[DFT (r2SCAN)] rhombohedral CdInPSe in R3m: hole effective mass (harmonic mean over directions) = 0.179 mₑ
[BEEF-vdW] rhombohedral YInSe3 in R3c: hole effective mass (harmonic mean over directions) = 0.723 mₑ
[MS0] KTl3F4 in Pm: hole effective mass (harmonic mean over directions) = 1.032 mₑ
[hybrid DFT (HSE06)] Zn2Hf2SO5 in P1: hole effective mass (harmonic mean over directions) = 1.335 mₑ, isotropic shear modulus μ (Hill approximation) = 68.49 GPa, Young's modulus (Voigt–Reuss–Hill average) = 181.2 GPa, highest zone-center phonon frequency of the computed cell = 728.2 cm-1, mixing enthalpy with respect to R3c ZnHfO3 and R3c ZnHfS3 = 37.86 meV atom⁻¹, Hill-averaged Poisson ratio = 0.323
[r2SCAN+D4] rhombohedral Cs3K2AuSb2 in R-3m: hole effective mass (harmonic mean over directions) = 0.987 mₑ
[PBEsol+D3(BJ)] trigonal BaBi2O6 in P-31m (remark: doubtful): hole effective mass (harmonic mean over directions) = 2.925 mₑ
[DFT (PBEsol)] trigonal K3Ta2PO9 in P-3m1 (remark: doubtful): hole effective mass (harmonic mean over directions) = 1.343 mₑ
[DFT (PBEsol)] orthorhombic MgCu2SiS2Se2 in Fmm2: hole effective mass (harmonic mean over directions) = 0.463 mₑ, isotropic shear modulus μ (Hill approximation) = 26.93 GPa, Young's modulus (Voigt–Reuss–Hill average) = 72.15 GPa, Hill-averaged Poisson ratio = 0.340, aggregate compressional wave velocity VP = 5.135 km s⁻¹
[DFT-LDA] monoclinic Rb2Li2PbO4 in C2/m: hole effective mass (harmonic mean over directions) = 2.044 mₑ
[DFT (r2SCAN)] beta-Sn3N4 in P63/m (remark: doubtful): hole effective mass (harmonic mean over directions) = 2.628 mₑ
[vdW-DF3-opt1] monoclinic ordered Mg0.25Zn0.75S0.5Se0.25Te0.25 in Pm: hole effective mass (harmonic mean over directions) = 0.422 mₑ, mixing enthalpy with respect to Pm Zn4S2SeTe and Pm Mg4S2SeTe = 40.33 meV atom⁻¹
[GFN1-xTB (tight binding)] rhombohedral PbSi7C8 in R3m: hole effective mass (harmonic mean over directions) = 1.581 mₑ